DFT results

compound, space group, case, method, remark, result
As2 Hg1 O7 Sr1, "P-1, No. 2", "oxygen-site sulfur (site 3 of 7), x_S = 3.57%", GW (G0W0@r²SCAN), "doubtful: differences from other cells or methods may come from unequal k-meshes, smearings or other settings", calculated largest energy gap near the Fermi level 3.291 eV; calculated gap between the highest occupied and lowest unoccupied levels 3.291 eV
Li7 Nb1 O6, "R3, No. 146", -, PBEsol, -, calculated largest energy gap near the Fermi level 3.817 eV; calculated gap between the highest occupied and lowest unoccupied levels 3.817 eV
Fe1 Na1 O8 Se2, "C2/m, No. 12", "oxygen-site chlorine (site 3 of 3), 1 in every 24 substituted", HSE06, -, calculated largest energy gap near the Fermi level 1.685 eV; calculated gap between the highest occupied and lowest unoccupied levels 0.435 eV; net spin magnetic moment per cell 14 Bohr magnetons; largest single-site spin moment (m_max) 4.182 Bohr magnetons
I1 O4 Tl1, "I41/a, No. 88", "neutral thallium vacancy, 24-atom supercell", GAM, -, calculated largest energy gap near the Fermi level 2.172 eV; calculated gap between the highest occupied and lowest unoccupied levels 0.000 eV